Simulation summary

| crystal | case | functional | remark | mean energy of the second-lowest majority-spin Ti d level in the conduction band (above the valence band edge) [eV] | bottom of the second-lowest majority-spin Ti d level in the conduction band (above the valence band edge) [eV] | top of the second-lowest majority-spin Ti d level in the conduction band (above the valence band edge) [eV] | filling of the second-lowest majority-spin Ti d level in the conduction band [%] | share on Ti of the second-lowest majority-spin Ti d level in the conduction band [%] |
|---|---|---|---|---|---|---|---|---|
| R3m InGaZnO4 with 25% of the Zn atoms replaced by Ti (3.1×10²¹ cm⁻³) | gallium and zinc occupying different crystal layers, neutral dopant superlattice, r2SCAN cell parameters of the undoped host, SOC excluded | TASK on r²SCAN geometries | not checked against measurements; dopant states pin the Fermi level, so the carrier count is an estimate; the valence band edge is ill-defined | 6.12 | 5.50 | 7.77 | 0.0 | 60 |
| R3m InGaZnO4 with 25% of the Ga atoms replaced by Ti (3.1×10²¹ cm⁻³) | gallium and zinc occupying different crystal layers, neutral dopant superlattice, r2SCAN cell parameters of the undoped host, SOC excluded | LAK on r²SCAN geometries | not checked against measurements; dopant states pin the Fermi level, so the carrier count is an estimate | 4.07 | 3.70 | 4.67 | 2 | 77 |
| InGaZnO4 (R3m) with Ti on 11.1% of the Zn sites (1.4×10²¹ cm⁻³) | crystal with Ga and Zn in separate layers, periodic array of neutral dopants, at the undoped r2SCAN lattice, no spin-orbit coupling | DFT-r2SCAN | not checked against measurements; dopant states pin the Fermi level, so the carrier count is an estimate | 4.03 | 3.97 | 4.12 | 0.0 | 73 |